Compound	Symmetry	Functional	Formation energy [eV per atom]
CoNi$_{2}$CsO$_{6}$	P$\bar{3}$1m, no. 162	r2SCAN+U	-1.16